DFT results

InGaZnO₄ (amorphous, low density, 5.24 g/cm³), O atom (bonded to 2 In and 2 Zn at 1.90 to 2.34 Å), sample 8, generated by quenching, no defect introduced / LAK on r²SCAN geometries (remark: such values missed their lab check; a learned potential made the glass) / ¹⁷O quadrupolar coupling constant C_Q: -2.88 MHz